First-principles data

Task: estimate the PET-OMAD-S (machine-learned potential) result for Mg2Y2Ag3Au (space group I4mm).
Answer: modulus of rigidity (Hill average) 26.42 GPa, Young's modulus (Voigt–Reuss–Hill average) 70.24 GPa, maximum zone-centre vibrational frequency of the computational cell 224.3 cm^-1, alloy formation enthalpy from the P4/mmm parent compounds MgYAu2 and MgYAg2 -6.063 meV per atom, polycrystalline Poisson's ratio ν (Hill average) 0.329 and longitudinal wave speed cL in a polycrystal 3.685 km s⁻¹

Task: estimate the PBEsol result for Al5AsSb4 (space group R3m).
Answer: calculated Eg (direct) 0.418 eV